Simulation summary

An In atom (bonded to 5 O; 3.20 Å from the defect) at an O vacancy holding two H (charge 0; as two H on metals; the missing O was bonded to 1 Ga and 3 Zn; nearest metals Zn at 1.7 Å, Zn at 1.9 Å, Zn at 2.5 Å, Ga at 3.1 Å and In at 3.4 Å) in amorphous InGaZnO4 (a-InGaZnO4) was studied in HSE06 on r²SCAN geometries (remark: such values missed their lab check, which had only other elements; a learned potential made the glass), where its quadrupole coupling constant C_Q of ¹¹⁵In equals -95 MHz.
An In atom (bonded to 4 O at 2.06 to 2.16 Å) in amorphous 2:2:1 indium-gallium-zinc oxide (defect-free, melt-quenched sample 2) was studied in LAK on r²SCAN geometries (remark: such values missed their lab check, which had only other elements; a learned potential made the glass), where its quadrupole coupling constant C_Q of ¹¹⁵In equals -291 MHz.
Within LAK on r²SCAN geometries, an In atom (bonded to 6 O at 2.09 to 2.21 Å) in amorphous In-Ga oxide (In:Ga = 3:1) (defect-free, quenched sample 1) (remark: such values missed their lab check, which had only other elements; a learned potential made the glass) is found to have a quadrupole coupling constant C_Q of ¹¹⁵In of 135 MHz.
An In atom (bonded to 6 O at 2.11 to 2.34 Å) in amorphous 3:1:1 indium-gallium-zinc oxide (defect-free, melt-quenched sample 4) was studied in r2SCAN (remark: such values missed their lab check, which had only other elements; a learned potential made the glass; the sign means little, as η is near 1), where its quadrupole coupling constant C_Q of ¹¹⁵In equals -174 MHz and its EFG asymmetry parameter η equals 0.94.
Within HSE06 on r²SCAN geometries, an In atom (bonded to 6 O; 2.57 Å from the defect) at interstitial H (charge +1; as a hydroxyl; nearest metals In at 2.6 Å, In at 2.6 Å, In at 2.7 Å, In at 3.1 Å and In at 3.3 Å) in amorphous In2O3 (a-In2O3) (remark: such values missed their lab check, which had only other elements; a learned potential made the glass; the sign means little, as η is near 1) is found to have a quadrupole coupling constant C_Q of ¹¹⁵In of -148 MHz.
Within r²SCAN with semicore states, an In atom (bonded to 5 O at 2.08 to 2.31 Å) in amorphous In-Ga oxide (In:Ga = 1:1) (defect-free, quenched sample 2) (remark: such values missed their lab check, which had only other elements; a learned potential made the glass) is found to have a quadrupole coupling constant C_Q of ¹¹⁵In of -165 MHz.
An In atom (bonded to 5 O; to 6 O without the defect; 2.20 Å from the defect) at an O vacancy (charge 0; the missing O was bonded to 2 In and 2 Zn; nearest metals Zn at 1.6 Å, In at 1.9 Å, In at 2.2 Å, Zn at 2.4 Å and In at 3.5 Å) in amorphous 2:1:1 indium-gallium-zinc oxide was studied in r2SCAN (remark: such values missed their lab check, which had only other elements; a learned potential made the glass), where its quadrupole coupling constant C_Q of ¹¹⁵In equals -126 MHz and its EFG asymmetry parameter η equals 0.55.
Within HSE06 on r²SCAN geometries, an In atom (bonded to 5 O; to 6 O without the defect; 2.52 Å from the defect) at an O vacancy (charge +2; the missing O was bonded to 2 In and 2 Zn; nearest metals Zn at 2.1 Å, In at 2.3 Å, In at 2.5 Å, Zn at 3.0 Å and Zn at 3.1 Å) in amorphous InZnO_x (In/Zn = 1/1) (remark: such values missed their lab check, which had only other elements; a learned potential made the glass) is found to have a quadrupole coupling constant C_Q of ¹¹⁵In of 264 MHz.
An In atom (bonded to 5 O at 2.06 to 2.28 Å) in amorphous 10:1:1 indium-gallium-zinc oxide (defect-free, melt-quenched sample 1) was studied in HSE06 on r²SCAN geometries (remark: such values missed their lab check, which had only other elements; a learned potential made the glass), where its quadrupole coupling constant C_Q of ¹¹⁵In equals 222 MHz.
Within r2SCAN, an In atom (bonded to 6 O; 3.49 Å from the defect) at interstitial H (charge -1; as H on metal; nearest metals In at 1.9 Å, In at 2.1 Å, Ga at 2.2 Å, Zn at 3.0 Å and Zn at 3.1 Å) in amorphous 5:1:3 indium-gallium-zinc oxide (remark: such values missed their lab check, which had only other elements; a learned potential made the glass; usually not the lowest form at this charge) is found to have a quadrupole coupling constant C_Q of ¹¹⁵In of -126 MHz and an EFG asymmetry parameter η of 0.85.